Computed values

Formula & Case & Theory & Remark & Result \\
\hline
Cu2O(100) with 5.6 bridging OH per nm² (a model of copper's native oxide) & reaction Hf(NO3)4 → Hf(NO3)3* + NO3*, 1.43 nm² cell, gas at 10 Pa & transition-state theory on optB88-vdW//r2SCAN+rVV10 & r2SCAN+rVV10 missed its lab check on sticking probabilities; with estimated vibrations & lg(k/s⁻¹) for the reaction starting from the adsorbed state, 250 °C 0.5 \\
amorphous HfO2 with 6.7 OH per nm² & reaction GaMe3 → GaMe2* + Me* (GaMe3 = trimethylgallium), 1.19 nm² cell, gas at 10 Pa & transition-state theory on HSE06-D3(BJ)//r2SCAN+rVV10 & r2SCAN+rVV10 missed its lab check on sticking probabilities; one patch of a glass that a learned potential made; with estimated vibrations & lg(k/s⁻¹) for the reaction starting from the adsorbed state, 250 °C 4.8 \\
Si(100)-(2×1) with H-Si-Si-H surface dimers (one H per dimer atom) & reaction Si-H* + MoCp2H2 → Si-MoH(C5H5)2* + H2 (MoCp2H2 = bis(cyclopentadienyl)dihydridomolybdenum), 1.18 nm² surface unit cell, gas-phase pressure of 10 Pa & transition-state theory on optB88-vdW//r2SCAN+rVV10 & r2SCAN+rVV10 missed its lab check on sticking probabilities; with estimated vibrations & lg(k/s⁻¹) for the reaction starting from the adsorbed state, 250 °C -3.9 \\
OH-terminated amorphous Al2O3 (7.2 OH nm⁻²) & reaction [C2H5S]* + MoO2Cl2 → Cl* + [C2H5S]MoO2Cl at a full inhibitor layer of ethanethiol (bound by EtSH + OH* → C2H5S* + H2O; 4.5 per nm²), less one molecule per cell,, 1.11 nm² surface unit cell, gas-phase pressure of 10 Pa & transition-state theory on rev-vdW-DF2//r2SCAN+rVV10 & not checked against measurements; one patch of a glass that a learned potential made; the slab has a lower form; with estimated vibrations & lg(k/s⁻¹) for the reaction starting from the adsorbed state, 400 °C 7.7 \\
amorphous WO3 with 4.1 OH per nm² (a model of tungsten's native oxide) & reaction Hf(MeCp)2Me2 → Hf(MeCp)2Me* + Me* (Hf(MeCp)2Me2 = dimethylbis(methylcyclopentadienyl)hafnium), 1.46 nm² cell, gas at 10 Pa & transition-state theory on rev-vdW-DF2//r2SCAN+rVV10 & this method missed its lab check on sticking probabilities; one patch of a glass that a learned potential made; with estimated vibrations & lg(k/s⁻¹) for the reaction starting from the adsorbed state, 250 °C 4.8 \\
clean W(110) & reaction MoOF4 → MoF4* + O*, 1.13 nm² surface unit cell, gas-phase pressure of 10 Pa & transition-state theory on optB88-vdW//r2SCAN+rVV10 & r2SCAN+rVV10 missed its lab check on sticking probabilities; a higher saddle may lie on the way; the adsorbed molecule has a nearly broken bond & lg(k/s⁻¹) for the reaction starting from the adsorbed state, 250 °C 12.5 \\
amorphous SiO2 with 4.1 OH per nm² & reaction [C4H12NSi]* + Ru(C6H6)(chd) → [C4H12NSi]Ru(C6H6)* + chd (Ru(C6H6)(chd) = (benzene)(1,3-cyclohexadiene)ruthenium) at a full inhibitor layer of bis(dimethylamino)dimethylsilane (bound by SiMe2(NMe2)2 + H* → SiC4H12N* + C2H7N; 2.1 per nm²), 1.45 nm² cell, gas at 10 Pa & transition-state theory on ωB97M-V//r2SCAN+rVV10 & not checked against measurements; from a constrained structure, not a true saddle; one patch of a glass that a learned potential made; the slab has a lower form; the true top may be higher; with estimated vibrations & lg(k/s⁻¹) for the reaction starting from the adsorbed state, 250 °C -19.4 \\
hydroxylated monoclinic ZrO2(-111), with 4.5 bridging OH per nm² & reaction O-H* + MoCl5 → O-MoCl4* + HCl at a full inhibitor layer of (dimethylamino)trimethylsilane (bound by SiMe3(NMe2) + H* → SiC3H9* + C2H7N; 3.0 per nm²), 1.33 nm² cell, gas at 10 Pa & transition-state theory on rev-vdW-DF2//r2SCAN+rVV10 & not checked against measurements; from a constrained structure, not a true saddle; with estimated vibrations & lg(k/s⁻¹) for the reaction starting from the adsorbed state, 400 °C -6.8 \\
clean Mo(110) & reaction Mo(MeCp)(CO)2(NO) → O* + C8H7MoNO2* (Mo(MeCp)(CO)2(NO) = dicarbonyl(methylcyclopentadienyl)(nitrosyl)molybdenum) at a full inhibitor layer of acetylacetone (enol) (bound by Hacac → C5H7O2* + ½ H2; 3.3 per nm²), less one molecule per cell,, 1.54 nm² surface unit cell, gas-phase pressure of 10 Pa & transition-state theory on optB88-vdW//r2SCAN+rVV10 & not checked against measurements; a spectator ligand has slipped on or left its metal; from a constrained structure, not a true saddle; with estimated vibrations & lg(k/s⁻¹) for the reaction starting from the adsorbed state, 250 °C 11.4 \\
clean Ru(0001) & reaction Ru(PhEt)(Et-chd) → Ru(PhEt)* + Et-chd* (Ru(PhEt)(Et-chd) = (1-ethyl-1,4-cyclohexadiene)(ethylbenzene)ruthenium) at a full inhibitor layer of butanethiol (bound by BuSH → C4H9S* + ½ H2; 5.7 per nm²), 1.57 nm² surface unit cell, gas-phase pressure of 10 Pa & transition-state theory on rev-vdW-DF2//r2SCAN+rVV10 & not checked against measurements; a surface atom is drawn up, over an unknown barrier; from a constrained structure, not a true saddle; its electronic state is in doubt; with estimated vibrations & lg(k/s⁻¹) for the reaction starting from the adsorbed state, 250 °C -59.9 \\
bare TiN(100) & reaction [C6H13S]* + MoCl5 → Cl* + [C6H13S]MoCl4 at a full inhibitor layer of hexanethiol (bound by HexSH → C6H13S* + ½ H2; 5.6 per nm²), less one molecule per cell,, 1.78 nm² cell, gas at 10 Pa & transition-state theory on optB88-vdW//r2SCAN+rVV10 & not checked against measurements; from a constrained structure, not a true saddle; the adsorbed precursor is ionized, so this holds only at about one per cell; the products lie above the transition state; with estimated vibrations & lg(k/s⁻¹) for the reaction starting from the adsorbed state, 400 °C 4.9 \\
amorphous TiO2 with 4.1 OH per nm² & reaction O-H* + MoCl5 → O-MoCl4* + HCl at a full inhibitor layer of (dimethylamino)trimethylsilane (bound by SiMe3(NMe2) + H* → SiC3H9* + C2H7N; 3.4 per nm²), less one molecule per cell,, 1.46 nm² cell, gas at 10 Pa & transition-state theory on HSE06-D3(BJ)//r2SCAN+rVV10 & not checked against measurements; one patch of a glass that a learned potential made; with estimated vibrations & lg(k/s⁻¹) for the reaction starting from the adsorbed state, 400 °C 7.1 \\